Simulation summary

Mg at the coincidence boundary between Cu (111) and hexagonal wurtzite AlN (0001) terminated by Al, interfacial solute density of one atom per 0.72 nm², 13:9 surface cells in coincidence at 13.9°, AlN side strained by -2.2% and -2.2% by RPBE (remark: not checked against measurements; an idealized interface, with no sites tried inside the AlN) => energy change on moving the solute from a substitutional site in bulk Cu to the most stable segregation site -0.13 eV
(O2)_i in a-InGaO (In:Ga = 3:1), at a site beside a void where it rests at charge 0 as a triplet O2 molecule, O–In bonds of 2.36 Å and 2.50 Å, Fermi level at the conduction band minimum, against O2 gas by HSE06 (remark: a learned potential made the glass; not checked against measurements, and a related check on crystals missed; without dispersion; one site in one model; includes a lasting rearrangement of the glass) => energy of formation for charge state -1 0.36 eV, energy of formation for charge state -2 0.08 eV
the reaction Ni(iPr-amd)2* + H* → Ni(iPr-amd)* + HiPr-amd* on Ni/Si-terminated NiSi(111), HiPr-amd: N,N'-diisopropylacetamidine, iPr-amd: N,N'-diisopropylacetamidinate by harmonic transition-state theory on r2SCAN+rVV10//rev-vdW-DF2 (remark: the same calculation in rev-vdW-DF2 missed its lab check on barriers; the surface itself rearranges) => log10(k_f/s⁻¹) at 200 °C, per site at unit coverages 0.9, log10(k_f/s⁻¹) at 300 °C, per site at unit coverages 3.2, log10(k_f/s⁻¹) at 400 °C, per site at unit coverages 4.8, common logarithm of the rate constant of the back reaction in s⁻¹ per site, at 300 °C and unit coverages -16.7
Zn2SnO4 (P4122):H_O 3.12%, 1.5×10²¹ cm⁻³, ordered neutral dopants, site coordinated by 3 Zn + 1 Sn, undoped-host r2SCAN lattice, point symmetry 1, no SOC by TASK on r2SCAN geometries (remark: not checked against measurements) => retained spectral weight (unfolded band, Fermi surface) 67 %, projection of the band onto H atoms at the Fermi surface 1.3 %, site-projected band weight at the Fermi surface (replaced atom, before doping) 1.6 %
bare W(110), surface W atom (bonded to 10 W, and to C of the adsorbate; level with the adsorbate-free surface's top heavy atom) beside intact adsorbed C2H4, coverage 0.88 per nm² by r2SCAN on r2SCAN+rVV10 geometries => ground-state q_Bader(W) 0.16 e, final-state Bader charge of W, including the core-hole charge -0.42 e
amorphous In-Ga-Zn-O (In:Ga:Zn = 1:1:4), O atom (bonded to 2 In and 2 Zn; 3.00 Å from the defect) (the lower in coupling of 2 such) at an O vacancy holding one H (charge +1; as H on metal; the missing O was bonded to 2 In and 2 Zn; nearest metals In at 1.9 Å, Zn at 2.0 Å, Zn at 2.2 Å, In at 3.0 Å and Ga at 3.0 Å) by HSE06 on r2SCAN geometries (remark: such values missed their lab check; a learned potential made the glass) => ¹⁷O C_Q -4.22 MHz
wurtzite AlN co-doped with 25% Mg and 25% Zr on the cation sublattice, with the dopants restricted to every other basal plane, stress: 0, cell: Al24Mg12Zr12N48, polarization reversal path: lowest found without constraints, formula units switched: 48 by HSE06 on r2SCAN+rVV10 geometries (remark: not checked against measurements) => activation barrier for ferroelectric switching 37.9 meV per formula unit
rutile TiO2 in P4_2/mnm, H interstitial, total magnetic moment 0 μB for q = +1 and 1 μB for q = 0 by HSE06 (remark: depends on the cell's size; the host also self-traps holes; such barriers missed their lab check, and real ones can be far lower) => classical thermal barrier for hole capture from the 1D configuration-coordinate model, starting charge state 0 1.67 eV
a single In adatom on Rh(100) by PBEsol (remark: the same calculation in r2SCAN+rVV10 missed its lab check on metal adatoms) => adsorption energy referenced to the isolated gas-phase atom (negative if bound) -4.235 eV
rutile SnO2 in P42/mnm, Mo on Sn's site, net spin 1 μB at charge +1 and 2 μB at charge 0 by r2SCAN (remark: one charge would lose its carrier to a band; such values missed their lab check) => ΔE_rel at q = +1, initial geometry q = 0 0.75 eV, HR factor, q = +1, starting at the q = 0 geometry 11, effective phonon energy at charge +1, +1/0 configuration coordinate 61 meV, effective phonon energy at charge 0, +1/0 configuration coordinate 59 meV, PL FWHM (0 K, hole capture, initial charge 0) 0.53 eV
amorphous Si4O5N2, reaction Si-O + HBr → Si-Br + H-O of one molecule with one Si-O bond, at one 1.66 Å bond picked as typical, with the attacked Si bonded to 3 O and 1 N, and the leaving O to 2 Si at an angle of 93° to the bond by r2SCAN on r2SCAN+rVV10 geometries (remark: not checked against measurements; a learned potential made the glass) => energy of the pre-reaction complex relative to the gas-phase molecule and the bare glass 1.76 eV
4H-SiC, antisite Si on the C sublattice adjacent to substitutional F on the C site, 4H polytype, charge 0, spin 1/2, on the quasi-cubic site of C and the quasi-cubic site of C, about C1 symmetry, nucleus: Si with 4 Si at 2.17 to 2.21 Å, part of the defect, 3.51 Å from the atom with the most spin by PBEsol on HSE06 geometries (remark: the isotropic part lacks core polarization) => A_iso(²⁹Si) -12.7 MHz, axial component b of the ²⁹Si hyperfine tensor (A∥ = a + 2b) -2.15 MHz
Re on Mo's site beside O on Se's site in free-standing monolayer 2H-MoSe2 by HSE06 (remark: such sites, shapes and spins missed their lab check) => nearest-neighbour Re–O distance in charge state 0 2.03 Å, Bader charge of Re for the defect in charge state 0 0.93 e, nearest-neighbour O–Re distance in charge state 0 2.03 Å, Bader charge of O for the defect in charge state 0 -1.08 e, net magnetic moment from spin at q = -1 0.0 μB, nearest-neighbour Re–O distance in charge state -1 2.04 Å
Si(111), with one H on each top Si atom, etch step (*Si)3Si(OH) + H2O(g) + NH3(g) → (*Si)2Si(OH)2 + *SiH + NH3(g) (H2O breaking the Si-Si back bond, with NH3 as the proton's relay), 1.15 nm² cell by RPBE//r2SCAN+rVV10 (remark: r2SCAN+rVV10 missed its lab check on barriers; a higher saddle may lie on the way; the saddle covers only part of the step) => forward barrier from the adsorbed state 2.69 eV, relative TS energy (separated reactants = 0) 2.21 eV, activation energy of the reverse reaction starting from the adsorbed products 1.75 eV
Nb3Al in Pm-3n by RPBE on rescaled r2SCAN geometries (remark: not checked against measurements) => bulk ballistic G/A along [010] (T = 300 K) 0.961 ×10¹⁵ S/m²
O diffusion along the Σ5 (001) twist grain boundary in fcc Ir by r2SCAN (remark: this method missed its lab check) => energy of O in the substitutional position above its ground-state configuration there 0.00 eV, E(O_i) − E(most stable O state there) 0.02 eV